When an O-vacancy complex with 2 N in place of 2 neighboring O, near the interface between amorphous Al2O3 and the amorphous In3GaZn2O8 beneath it (0.4 Å into the amorphous In3GaZn2O8 from interface 1) is calculated with r2SCAN (remark: one site in one model; a metastable level in HSE06; the glass itself may hold the carrier; involves a charge at which two N have bonded as N2 or its anion; includes a wider rearrangement of the stack; a broken-symmetry spin state; the same calculation in HSE06 missed its lab check), the ε(+3/+2) − E_VBM, a-In3GaZn2O8 is 0.40 eV.

When C substituting for O, with H added, near the a-HfO2/a-In3GaZn2O8 interface (0.5 Å into the amorphous In3GaZn2O8 from interface 1) is calculated with r2SCAN (remark: one site in one model; one charge is only metastable; the glass itself may hold the carrier; the passivant doesn't stay bonded at the defect; includes a wider rearrangement of the stack; the same calculation in HSE06 missed its lab check), the ε(+5/+4) − E_VBM, a-In3GaZn2O8 is 1.73 eV and the ε(+3/-1) − E_VBM, a-In3GaZn2O8 is 1.49 eV.